Computed values

Task: estimate the PBEsol result for YAl2 (P6/mmm, No. 191) ((0001)-plane biaxial strain: -2%) (remark: without LO-TO splitting).
Answer: top optical phonon 398 cm⁻¹

Task: estimate the PBEsol result for RbTlIn2Se2 (P-1, No. 2).
Answer: highest zone-centre vibration of the computed cell 178.3 cm⁻¹

Q: What does HSE06 give for Nb2TaRh (P4/mmm, No. 123)?
A: The density of states within about 0.2 eV of the Fermi level is 0.702 states/eV per atom, the mean Fermi velocity is 4.415 10⁵ m/s, the shear modulus (Hill average) is 48.00 GPa, the Young's modulus (Hill average) is 134.2 GPa, the elastic constant C11 is 267.9 GPa and the elastic constant C12 is 242.7 GPa.

Q: What does PBEsol give for La2CuSi (Amm2, No. 38)?
A: The energy of formation is -0.5 eV per atom.

Q: What does PBEsol give for Ce3FeN (Pm-3m, No. 221) (remark: not the ground state)?
A: The net moment is 0.3 μB per atom.

Experimentally, InAs (phase not stated) has a band gap of 0.36 eV (typical value).
Task: estimate the r2SCAN result for InAs (I4/m, No. 87).
Answer: calculated band gap 0.0 eV

Task: estimate the PBEsol result for Ca2Rh3Ni2B4 (Fmmm, No. 69).
Answer: energy of formation -0.5 eV per atom

Task: estimate the HSE06 result for Sb3GaN2As2 (Amm2, No. 38).
Answer: energy of formation 0.5 eV per atom